Calculated properties

Formula, Symmetry, Case, Functional, Remark, Result
"gas-phase electron–HfCl3(NH3) collision process yielding the HfCl2(NH3)⁺ fragment ion, a neutral Cl atom and 2 free electrons", -, -, PBE0-D3(BJ)//ωB97X-D3(BJ), not checked against measurements, thermodynamic energy threshold E_thr at 0 K 11.08 eV
SnHCl⁺ (rearranged) + Cl + 2e⁻ channel in the electron ionization of gas-phase SnHCl2, -, -, PBE0-D3(BJ)//ωB97X-D3(BJ), not checked against measurements, thermodynamic energy threshold E_thr at 0 K 11.02 eV
H-terminated GaN(000-1), -, "neutral O atom on N's site, H on 3 of every 4 surface atoms, 1.05 nm² slab cell", HSE06-D3(BJ)//r2SCAN+rVV10, r2SCAN+rVV10 missed its lab check; its electronic state is in doubt; the polar slab has an unscreened field, segregation energy from the fifth atomic layer to the top atomic layer (a covered site) (negative if favourable) 0.80 eV; segregation energy from the fifth atomic layer to the top atomic layer (a threefold site) (negative if favourable) -0.93 eV; ΔE_seg from the 5th to the 3rd atomic layer (negative favours segregation) -0.05 eV
bare RuAl(110), -, "surface Ru atom (bonded to 6 Al and 4 Ru, and to Cl of the adsorbate; level with the adsorbate-free surface's top heavy atom; one of 4 alike) beside reacted PCl3 (split into P (on Al and Ru) and 3 × Cl (on Al and Ru)), coverage 1.00 per nm²", PBEsol ΔSCF on r2SCAN+rVV10 geometries, "its lab check passed, but had no case like this; other products may be lower", E_B(Ru 3d5/2) − E_B(substrate Ru 3d5/2) 0.00 eV
"amorphous multicomponent oxide with In, Ga and Zn cations in a mole ratio of 2:1:2", -, "O atom (bonded to 4 In; 3.43 Å from the defect) at an O vacancy holding two H (charge 0; as two H on metals; the missing O was bonded to 2 In, 1 Ga and 1 Zn; nearest metals Zn at 1.9 Å, In at 2.2 Å, Ga at 2.3 Å, In at 2.6 Å and Zn at 3.1 Å)", LAK on r2SCAN geometries, such values missed their lab check; a learned potential made the glass; includes a lasting rearrangement of the glass, nuclear quadrupole coupling constant C_Q of ¹⁷O -0.78 MHz
W, "Im-3m, cubic", "(112)[-1-11] shear at a constant hydrostatic pressure of 8 GPa, other stress components relaxed, stress and strain relative to the hydrostatic state", r2SCAN, -, strain enthalpy at 1.4% shear strain 1.7 meV/atom; strain enthalpy at 3.5% shear strain 10.6 meV/atom; strain enthalpy at 7% shear strain 41.3 meV/atom; strain enthalpy at 10.5% shear strain 89.0 meV/atom; strain enthalpy at 14% shear strain 150.0 meV/atom; strain enthalpy at 17.5% shear strain 218.4 meV/atom
dissociative electron attachment to gas-phase YF2 yielding F⁻ and YF, -, -, r2SCAN-D4//ωB97X-D3(BJ), not checked against measurements, thermodynamic energy threshold E_thr at 0 K 3.45 eV
Ni substituting for Mo at the (112)[1-10] symmetric tilt grain boundary in C11b MoSi2, -, "most stable site, one solute atom per 0.82 nm²", r2SCAN, -, nearest Si neighbor distance of the Ni solute 2.37 Å; nearest Mo neighbor distance of the Ni solute 2.96 Å; Bader charge of solute Ni -0.30 e; Voronoi polyhedral volume of the Ni solute atom 13.4 Å3
amorphous Al2O3 slab with a surface OH density of 7.2 nm⁻² after a single ligand exchange between (NtBu)2(NMe2)2Mo and O-H* giving O-Mo(NtBu)2(NMe2)* and Me2NH, -, "reaction Mo(NtBu)2(NMe2)* + H2 → MoH(NtBu)2* + HNMe2, surface cell area 2.22 nm², p = 10 Pa", transition-state theory on ωB97M-V//r2SCAN+rVV10, not checked against measurements; one patch of a glass that a learned potential made; the precursor's own reaction is doubtful; the slab has a lower form, "log10(r_net / s⁻¹) per site at 150 °C, competing reactions neglected -15.4; log10(r_net / s⁻¹) per site at 250 °C, competing reactions neglected -12.0; log10(r_net / s⁻¹) per site at 350 °C, competing reactions neglected -9.7; log10(r_net / s⁻¹) per site at 450 °C, competing reactions neglected -8.0"
gas-phase reaction BH2(NEt2) → BH2 + NEt2, -, -, PBE0-D3(BJ), not checked against measurements, "BDE at 298 K 534.6 kJ mol⁻¹; reaction entropy ΔS_r (298 K, 1 bar) 177 J/(mol K)"
the gas-phase dissociative ionization e⁻ + CF3CN → CF3⁺ + CN + 2 e⁻, -, parent molecule: trifluoroacetonitrile, ωB97M-V//ωB97X-D3(BJ), -, thermodynamic energy threshold E_thr at 0 K 14.02 eV
"amorphous multicomponent oxide with In, Ga and Zn cations in a mole ratio of 4:2:3", -, "O atom (bonded to 1 In and 2 Zn; to 1 In and 3 Zn without the defect; 3.29 Å from the defect) at interstitial H (charge -1; as a hydroxyl; nearest metals Ga at 2.4 Å, Zn at 2.6 Å, Zn at 2.8 Å, In at 2.9 Å and Ga at 3.0 Å)", r2SCAN, "such values missed their lab check; a learned potential made the glass; metals trap two of the electrons, and in HSE06 such forms are almost never as stable as charge +1", nuclear quadrupole coupling constant C_Q of ¹⁷O 4.05 MHz; EFG tensor asymmetry 0.72